{"compound": "tetragonal AgCuCl2", "space_group": "P-4m2", "method": "r²SCAN+D3(BJ)", "remark": "doubtful: it includes the strain energy of another functional's geometry", "ΔE_f [eV atom⁻¹]": -0.45}
{"compound": "monoclinic ordered InP0.5As0.25Sb0.25", "space_group": "C2", "method": "LAK", "remark": "doubtful: it includes the strain energy of another functional's geometry", "ΔE_f [eV atom⁻¹]": -0.38}
{"compound": "ZrCrN2", "space_group": "P4/mmm", "method": "DFT (r2SCAN)", "ΔE_f [eV atom⁻¹]": -1.36}
{"compound": "trigonal Co4Ag5Sn3", "space_group": "P3m1", "method": "MACE-MPA-0 (machine-learned potential)", "ΔE_f [eV atom⁻¹]": 0.19}
{"compound": "orthorhombic TaSbO5", "space_group": "Amm2", "method": "DFT (LDA)", "remark": "doubtful: it includes the strain energy of another functional's geometry", "ΔE_f [eV atom⁻¹]": -2.34}
{"compound": "orthorhombic ScZrCo2In", "space_group": "Cmmm", "method": "PET-OMat-S (machine-learned potential)", "ΔE_f [eV atom⁻¹]": -0.34}
{"compound": "cubic divanadium carbide", "space_group": "Fd-3m", "method": "DFT (r2SCAN)", "remark": "doubtful: it includes the strain energy of another functional's geometry", "ΔE_f [eV atom⁻¹]": -0.46, "lab value": "V2C (phase not stated): formation enthalpy = -0.5096 eV/atom (298 K)"}
{"compound": "monoclinic ordered PbHgSe0.5Te1.5", "space_group": "Cm", "method": "DFT (LDA)", "remark": "doubtful: it includes the strain energy of another functional's geometry", "ΔE_f [eV atom⁻¹]": -0.16}
{"compound": "Li2Co3SbO8", "space_group": "R-3m", "method": "WC", "remark": "doubtful: it includes the strain energy of another functional's geometry", "ΔE_f [eV atom⁻¹]": -1.44}
{"compound": "Th2N2Te", "space_group": "I4/mmm", "method": "DFT (r2SCAN)", "ΔE_f [eV atom⁻¹]": -2.09}
{"compound": "cubic perovskite strontium titanate", "method": "DFT (r2SCAN)", "ΔE_f [eV atom⁻¹]": -3.46, "lab value": "formation enthalpy = -1680.7 kJ/mol (298 K)"}
{"compound": "trigonal ScGe2SbTe5", "space_group": "P3m1", "method": "rev-vdW-DF2", "ΔE_f [eV atom⁻¹]": -0.42}
{"compound": "hexagonal ordered K1.5Li1.5Bi", "space_group": "P-6m2", "method": "DFT (r2SCAN)", "ΔE_f [eV atom⁻¹]": -0.40}
{"compound": "monoclinic ordered Hf0.25Zr0.25Ti0.5O2", "space_group": "Pm", "method": "DFT (PBE)", "ΔE_f [eV atom⁻¹]": -3.19}
{"compound": "orthorhombic TaNb5N6", "space_group": "Pmm2", "method": "PET-OMAD-S (machine-learned potential)", "ΔE_f [eV atom⁻¹]": -1.36}
{"compound": "cubic BaLaFe2O6", "space_group": "Fm-3m", "method": "DFT (PBEsol)", "remark": "doubtful: it includes the strain energy of another functional's geometry", "ΔE_f [eV atom⁻¹]": -2.26}
{"compound": "K2SnWF12", "space_group": "Cmmm", "method": "DFT (PBEsol)", "remark": "doubtful: it includes the strain energy of another functional's geometry", "ΔE_f [eV atom⁻¹]": -2.66}
{"compound": "MoSnTe4", "space_group": "P2/m", "method": "rSCAN", "remark": "doubtful: it includes the strain energy of another functional's geometry", "ΔE_f [eV atom⁻¹]": -0.09}
{"compound": "tetragonal Pb4ZnSe5", "space_group": "I4/mmm", "method": "DFT (LDA)", "ΔE_f [eV atom⁻¹]": -0.49}
{"compound": "cubic Nb4Co2B", "space_group": "Fd-3m", "method": "DFT (PBE)", "ΔE_f [eV atom⁻¹]": -0.18}
{"compound": "orthorhombic SbI4", "space_group": "Imma", "method": "PBEsol+D3(BJ)", "remark": "doubtful: it includes the strain energy of another functional's geometry", "ΔE_f [eV atom⁻¹]": -0.60}
{"compound": "trigonal In3ScAl2N6", "space_group": "P31m", "method": "DFT (PBEsol)", "ΔE_f [eV atom⁻¹]": -0.75}
{"compound": "orthorhombic ordered AlP0.25As0.75", "space_group": "Amm2", "method": "DFT (LDA)", "ΔE_f [eV atom⁻¹]": -0.52}
{"compound": "monoclinic ordered PtNiGe0.5Si0.5", "space_group": "Cm", "method": "DFT (LDA)", "remark": "doubtful: it includes the strain energy of another functional's geometry", "ΔE_f [eV atom⁻¹]": -0.47}
{"compound": "tetragonal RuMo2Pd", "space_group": "P4/mmm", "method": "DFT (PBEsol)", "ΔE_f [eV atom⁻¹]": 0.24}
{"compound": "trigonal GeSc4Te7", "space_group": "P-3m1", "method": "rev-vdW-DF2", "ΔE_f [eV atom⁻¹]": -1.00}
{"compound": "hexagonal indium monosulfide", "space_group": "P63/mmc", "method": "r²SCAN+D3(BJ)", "remark": "doubtful: it includes the strain energy of another functional's geometry", "ΔE_f [eV atom⁻¹]": -0.77, "lab value": "InS (Pnnm): formation enthalpy = -33 kcal/mol (298 K)"}
{"compound": "trigonal Ge3S2Se", "space_group": "P-3m1", "method": "DFT (PBE)", "ΔE_f [eV atom⁻¹]": -0.22}
{"compound": "orthorhombic Al2GaP3", "space_group": "Imm2", "method": "DFT (PBE)", "ΔE_f [eV atom⁻¹]": -0.61}
{"compound": "tetragonal LuInAl2As4", "space_group": "P4/mmm", "method": "DFT (r2SCAN)", "ΔE_f [eV atom⁻¹]": -0.49}
{"compound": "Rh2MnSi", "space_group": "Fm-3m", "method": "DFT (PBEsol)", "ΔE_f [eV atom⁻¹]": -0.58}
{"compound": "InGaTe2", "space_group": "P-6m2", "method": "PET-OMat-S+D3(BJ) (machine-learned potential)", "ΔE_f [eV atom⁻¹]": -0.29}